Calculated properties

[rev-vdW-DF2 on r2SCAN+rVV10 geometries] amorphous Hf2Si2O5N2 network, over 5 cells of 110 atoms (remark: a learned potential made the glass): calculated median electronic gap at k = 0 including band tails = 2.83 eV